DFT results

Formula  Space group  Case  Method  Result
orthorhombic PdNiGe2  #31  +1.5% (001) biaxial strain  PBEsol  longest distance from Ni to its first shell of neighbours 2.951 Å; strain normal to the (001) plane -1.636 %
orthorhombic CoNi3Si8  #47  +0.75% (001) biaxial strain  r2SCAN  longest distance from Ni to its first shell of neighbours 2.338 Å; strain normal to the (001) plane -0.497 %
orthorhombic W2PtNi  #47  +1.5% (001) biaxial strain  PBE  longest distance from Ni to its first shell of neighbours 2.759 Å; strain normal to the (001) plane -0.893 %
orthorhombic CoPdNiSi6  #44  uniaxially strained by -1.6% along [010]  r2SCAN  longest distance from Ni to its first shell of neighbours 2.342 Å; mean transverse strain 0.658 %
orthorhombic Mn2CoNi  #47  -0.5% (001) biaxial strain  PBEsol  longest distance from Ni to its first shell of neighbours 2.471 Å; strain normal to the (001) plane 0.285 %
orthorhombic MnFeCo2Ni4  #25  -  PBEsol  longest distance from Ni to its first shell of neighbours 2.487 Å
orthorhombic Ni3Cu3Sn2  #25  +1.2% (001) biaxial strain  LDA  longest distance from Ni to its first shell of neighbours 2.696 Å; strain normal to the (001) plane -1.468 %
orthorhombic Ni3Ag3Sn2  #25  -0.5% (010) biaxial strain  PBEsol  longest distance from Ni to its first shell of neighbours 3.048 Å; strain normal to the (010) plane 0.665 %
monoclinic Zr2CoNiSi4  #6  +1.5% (001) biaxial strain  PBEsol  longest distance from Ni to its first shell of neighbours 2.662 Å; strain normal to the (001) plane -1.147 %
CoNi7Al8  Pmmm  -1% biaxial strain in the (001) plane  PBE  longest distance from Ni to its first shell of neighbours 2.505 Å; strain normal to the (001) plane 1.439 %
NiPdGeSi  Pm  -1% biaxial strain in the (100) plane  PBEsol  longest distance from Ni to its first shell of neighbours 2.894 Å; strain normal to the (100) plane 1.017 %
orthorhombic Fe4PtPdNi2  #25  -1.5% (100) biaxial strain  PBEsol  longest distance from Ni to its first shell of neighbours 2.597 Å; strain normal to the (100) plane 1.894 %
monoclinic Pt2Ni2GeSi3  #6  -2.4% (010) biaxial strain  PBEsol  longest distance from Ni to its first shell of neighbours 2.834 Å; strain normal to the (010) plane 2.906 %
Pt3NiSi4  Pmc21  +1.5% biaxial strain in the (001) plane  PBE  longest distance from Ni to its first shell of neighbours 2.959 Å; strain normal to the (001) plane -1.526 %
orthorhombic Co3NiSi8  #47  -  PBE  longest distance from Ni to its first shell of neighbours 2.356 Å
monoclinic FeCo2NiB4  #6  -3% (100) biaxial strain  PBE  longest distance from Ni to its first shell of neighbours 2.154 Å; strain normal to the (100) plane 2.905 %